First-principles data

DFT (r2SCAN) predicts that the (110) surface of RbKAuAs in Ama2 (9.7 Å film) has an ionization potential of 1.73 eV.
hybrid DFT (HSE06) gives the (100) surface of Ca3Ga2Ge2 in Immm (10.1 Å film) a work function of 3.85 eV.
r2SCAN+rVV10 predicts that an atomically thin sheet of Td-WTe$_{2}$ (1 layer) has an energy of formation of -0.04 eV per atom.
DFT (LDA) predicts that Mg$_{2}$SiO$_{4}$ in Fd$\bar{3}$m has a calculated widest gap near the Fermi level of 5.037 eV and a calculated gap between filled and empty levels of 5.037 eV. As measured, Mg2SiO4 (forsterite, Pnma) has a band gap of 8.8 eV (298 K, approximate value).
r2SCAN+rVV10 gives a neutral vacant aluminum site (site 3 of 3) in Al$_{3}$Ga$_{3}$ScN$_{7}$ in Cm (42-atom cell) a net spin moment of the cell of 3 μB and a largest spin moment on one atom of 0.635 μB.
hybrid DFT (HSE06) gives TlI$_{3}$ (001) in Pnma (9.6 Å film) an ionization potential of 6.80 eV.
DFT (PBEsol) predicts that ZrHfN$_{2}$O (100) in I4mm (4.0 Å film) has an electron affinity of 1.98 eV.
DFT (r2SCAN) predicts that a zinc dopant on an iron site (next to 4 Fe and 4 Sn) in SnFe$_{3}$ in Fm$\bar{3}$m (16.7% Zn) has a density of states within about 0.4 eV of the Fermi level of 0.558 states/eV per atom, a spin polarisation near the Fermi level of -48.10 %, a net spin moment of the cell of 13.14 μB and a largest spin moment on one atom of 2.763 μB.
DFT (r2SCAN) predicts that Mn$_{2}$ZrB$_{2}$ in I4/mmm has a volume of 11.0 Å³ per atom.
SevenNet-l3i5 (machine-learned potential) gives a neutral vacant lanthanum site in Sn$_{4}$IrPd$_{3}$La$_{2}$ in P$\bar{4}$m2 (30-atom cell, from the pure elements) a defect formation energy of 3.25 eV.
WC gives a carbon dopant on an oxygen site in cubic CeO$_{2}$ (6.25% C) a net spin moment of the cell of 2 μB and a largest spin moment on one atom of 0.949 μB.
hybrid DFT (HSE06) gives MoSrN$_{3}$ in P1 a calculated widest gap near the Fermi level of 1.509 eV and a calculated gap between filled and empty levels of 1.509 eV.
DFT (PBEsol) gives Ti3Cu2Ga in P4/mmm an energy of formation of -0.23 eV per atom.
PBEsol+DMFT gives a sheet of FeCoTe4 in P2/m (2 layers) a largest lasting moment of a d shell in the paramagnet of 1.528 μB, a largest instantaneous moment of a d shell of 2.117 μB and a mass enhancement of the quasiparticles of 2.608.
MGGAC gives BiInSb2Te6 in Pm a mean electron mass of 0.24 electron masses.
r2SCAN+D3(BJ)-ATM gives a sheet of WMoS3Se in Pmc21 (1 layer) an energy of formation of -0.88 eV per atom.
r2SCAN+rVV10 gives La6Ir2PtNi in R3 a density of states within about 0.4 eV of the Fermi level of 0.725 states/eV per atom.
DFT (PBEsol) gives Cu$_{2}$Si (10$\bar{1}$0) in P$\bar{6}$2m (21.9 Å film) a work function of 4.80 eV.
r2SCAN+rVV10 predicts that an arsenic dopant on a sulfur site (site 1 of 2) in ordered CdS$_{0.6}$Se$_{0.4}$ in Cm (1 in 9) has a calculated widest gap near the Fermi level of 0.972 eV and a calculated gap between filled and empty levels of 0.000 eV.
rVV10 predicts that V$_{2}$ZrTe$_{6}$ in C2/m has a density of states within about 0.2 eV of the Fermi level of 0.695 states/eV per atom, a spin polarisation near the Fermi level of 60.57 %, a shear modulus (Hill average) of 17.11 GPa, a Young's modulus (Hill average) of 43.92 GPa, a largest spin moment on one atom of 1.481 μB and a Poisson's ratio (Hill average) of 0.283.
DFT (PBEsol) predicts that Pt2Au3Ag2 in C2/m has a density of states within about 0.2 eV of the Fermi level of 0.424 states/eV per atom, a shear modulus (Hill average) of 44.12 GPa, a Young's modulus (Hill average) of 122.5 GPa, a Poisson's ratio (Hill average) of 0.388, a longitudinal speed of sound in a polycrystal of 3.713 km/s and a transverse speed of sound in a polycrystal of 1.589 km/s.
DFT (PBEsol) predicts that Cd substituting for Y in A-type Y2O3 in P-3m1 (1 in 18) has a net spin moment of the cell of 0.926 μB and a largest spin moment on one atom of 0.104 μB.
DFT (PBEsol) predicts that a strontium dopant on a lanthanum site (site 1 of 2) in La$_{5}$CaS$_{8}$ in I$\bar{4}$ (1 in 10) has a density of states within about 0.4 eV of the Fermi level of 0.461 states/eV per atom.
PET-OMAD-S (machine-learned potential) predicts that ordered Ga$_{0.4}$Al$_{0.6}$As$_{0.6}$Sb$_{0.4}$ in Imm2 (remark: without LO-TO splitting) has a top optical phonon of 357 cm⁻¹.